Calculated properties

Compound	Symmetry	Theory	Result
CaLa<sub>2</sub>Fe<sub>3</sub>O<sub>9</sub>	Pnma, #62	r2SCAN+U	La 5d electron count per atom (filled states) 1.2; La 5d-band center vs. VBM (occupied states) -3.21 eV; La 4f electron count per atom (filled states) 0.2; La 4f-band center vs. VBM (occupied states) -2.27 eV; Fe 3d electron count per atom (filled states) 5.6; Fe 3d-band center vs. VBM (occupied states) -5.73 eV
AgTeS	P1, #1	r2SCAN+rVV10	S 3p electron count per atom (filled states) 4.6; S 3p-band center vs. VBM (occupied states) -3.62 eV
Sn<sub>3</sub>Se<sub>2</sub>S	Immm, #71	r2SCAN+rVV10	Sn 5s electron count per atom (filled states) 1.9; occupied Sn 5s band centre relative to E<sub>F</sub> -6.38 eV; Sn 5p electron count per atom (filled states) 1.7; Se 4p electron count per atom (filled states) 4.5; occupied Se 4p band centre relative to E<sub>F</sub> -3.74 eV; S 3p electron count per atom (filled states) 4.6
Cs<sub>3</sub>CuCd<sub>2</sub>F<sub>9</sub>	C2/m, #12	r2SCAN+U	Cs 5p electron count per atom (filled states) 6.0; Cs 5p-band center vs. VBM (occupied states) -5.30 eV; Cu 3d electron count per atom (filled states) 9.1; Cu 3d-band center vs. VBM (occupied states) -2.86 eV; Cd 4d electron count per atom (filled states) 9.9; Cd 4d-band center vs. VBM (occupied states) -5.81 eV